DFT results

DFT (PBEsol) gives a (100)-oriented GeHfSi$_{3}$Ti surface in C2, monoclinic (6.5 Å thick) a density of states within about 0.2 eV of the Fermi level of 0.560 states/eV per atom.

DFT (PBE) gives a slab model of the (110) surface of Co$_{2}$Pd (film thickness ~7 Å, {100}-oriented with respect to the parent cubic axes, Ag in place of the outermost Pd) a density of states within about 0.2 eV of the Fermi level of 0.876 states/eV per atom, a spin polarisation near the Fermi level of -65.07 % and a largest spin moment on one atom of 1.874 μB.

r2SCAN meta-GGA predicts that a (0001)-oriented CoNi$_{2}$ surface in P-3m1, trigonal (18.0 Å thick) has a density of states within about 0.2 eV of the Fermi level of 0.980 states/eV per atom, a spin polarisation near the Fermi level of -71.23 % and a largest spin moment on one atom of 1.915 μB.

DFT (PBE) gives an isolated sheet of tantalum disulfide (TaS$_{2}$) in R-3m, rhombohedral (1L) a density of states within about 0.2 eV of the Fermi level of 0.477 states/eV per atom.

DFT (PBEsol) predicts that TaNbN2 in P-6m2 has a density of states within about 0.2 eV of the Fermi level of 0.073 states/eV per atom.

DFT-LDA gives the (10-10) surface of NiAs-type SnCu in P63/mmc (10.9 Å film) (remark: doubtful) a density of states within about 0.2 eV of the Fermi level of 0.456 states/eV per atom.

DFT-LDA predicts that an isolated sheet of S$_{2}$Se$_{2}$SnZr in Pm, monoclinic (1L) has a density of states within about 0.2 eV of the Fermi level of 0.194 states/eV per atom.

DFT-LDA gives an isolated sheet of 3R-niobium disulfide (1L) a density of states within about 0.2 eV of the Fermi level of 0.853 states/eV per atom.

DFT (PBE) predicts that a (11-20)-oriented CoFe surface in R-3m, rhombohedral (5.1 Å thick) has a density of states within about 0.2 eV of the Fermi level of 1.186 states/eV per atom, a spin polarisation near the Fermi level of -69.71 % and a largest spin moment on one atom of 2.924 μB.

DFT (PBEsol) gives the (111) surface of Mg3Cd in Pm-3m (7.6 Å film) a density of states within about 0.2 eV of the Fermi level of 0.561 states/eV per atom.

DFT (PBEsol) predicts that the (001) facet of S phase (Al$_{2}$CuMg) (3.6 Å thick) has a density of states within about 0.2 eV of the Fermi level of 0.806 states/eV per atom.

DFT (PBE) predicts that the (11-20) surface of Co3Ge2 in P-6m2 (5.8 Å film) has a density of states within about 0.2 eV of the Fermi level of 1.093 states/eV per atom, a spin polarisation near the Fermi level of -51.59 % and a largest spin moment on one atom of 1.101 μB.

DFT (PBE) gives Ge$_{2}$NbSi$_{2}$Ti in C2, monoclinic a density of states within about 0.2 eV of the Fermi level of 0.276 states/eV per atom.

DFT (PBEsol) gives a (001)-oriented CN$_{2}$Nb$_{2}$Zr surface in I4/mmm, tetragonal (13.3 Å thick) a density of states within about 0.2 eV of the Fermi level of 0.371 states/eV per atom.

DFT-LDA gives IrRu in C2/m, monoclinic a density of states within about 0.2 eV of the Fermi level of 0.898 states/eV per atom and a mean Fermi velocity of 6.599 10⁵ m/s.

PW91 gives RhGe in Pnma a density of states within about 0.2 eV of the Fermi level of 0.498 states/eV per atom.

WC predicts that a (010)-oriented FeB-type lanthanum monosilicide surface in Pnma, orthorhombic (8.0 Å thick) has a density of states within about 0.2 eV of the Fermi level of 0.746 states/eV per atom.

DFT (PBE) gives the (110) facet of copper (Cu) in Fm-3m, cubic (6.3 Å thick) (remark: doubtful) a density of states within about 0.2 eV of the Fermi level of 0.350 states/eV per atom.

DFT-LDA gives a sheet of TaWMoS6 in Cm (2 layers) a density of states within about 0.2 eV of the Fermi level of 0.318 states/eV per atom.

revPBE predicts that a (100)-oriented CoGeNiSi surface in P2$_{1}$, monoclinic (4.5 Å thick) has a density of states within about 0.2 eV of the Fermi level of 0.613 states/eV per atom.

r2SCAN meta-GGA gives a (110)-oriented CdNa$_{2}$Pb surface in F-43m, cubic (5.3 Å thick) a density of states within about 0.2 eV of the Fermi level of 0.161 states/eV per atom.

DFT (PBEsol) predicts that a (11-20)-oriented C$_{2}$NbSi surface in R3m, rhombohedral (8.0 Å thick) has a density of states within about 0.2 eV of the Fermi level of 0.292 states/eV per atom.

DFT-LDA gives the (001) surface of rock-salt ZrN in Fm-3m (6.8 Å film) a density of states within about 0.2 eV of the Fermi level of 0.300 states/eV per atom.

DFT (PBE) predicts that a (11-20)-oriented MnNiSeTe surface in P3m1, trigonal (7.8 Å thick) (remark: doubtful) has a density of states within about 0.2 eV of the Fermi level of 0.530 states/eV per atom, a spin polarisation near the Fermi level of 44.65 % and a largest spin moment on one atom of 3.828 μB.

DFT (PBE) predicts that a (10-10)-oriented Co$_{2}$NiSi$_{6}$ surface in P-3m1, trigonal (6.5 Å thick) has a density of states within about 0.2 eV of the Fermi level of 0.489 states/eV per atom.

PBE+rVV10L gives the (001) surface of C54 TiSi2 in Fddd (8.6 Å film) a density of states within about 0.2 eV of the Fermi level of 0.773 states/eV per atom.

DFT-LDA predicts that a slab model of the (001) surface of niobium (Nb) (ca. 10 Å thick, outermost niobium exchanged for silver) has a density of states within about 0.2 eV of the Fermi level of 1.049 states/eV per atom.

PBE+D3(BJ) gives an isolated sheet of yttrium tritelluride (YTe$_{3}$) in Cmcm, orthorhombic (2-layer) (remark: doubtful) a density of states within about 0.2 eV of the Fermi level of 0.241 states/eV per atom.

DFT (PBEsol) predicts that the (100) surface of TaMoN in P4/nmm (6.2 Å film) has a density of states within about 0.2 eV of the Fermi level of 0.700 states/eV per atom.

DFT (PBEsol) predicts that a (11-20)-oriented CSi$_{3}$ surface in P3m1, trigonal (5.1 Å thick) has a density of states within about 0.2 eV of the Fermi level of 0.472 states/eV per atom.

DFT (PBE) gives a slab model of the (010) surface of PtSi$_{2}$Ti (thickness t ≈ 13 Å (ordered-cell indices), Ir substitution at the outermost Pt sites) (remark: doubtful) a density of states within about 0.2 eV of the Fermi level of 0.592 states/eV per atom.

DFT-LDA gives the (100) surface of TaNbSe8 in P422 (6.0 Å film) a density of states within about 0.2 eV of the Fermi level of 0.459 states/eV per atom.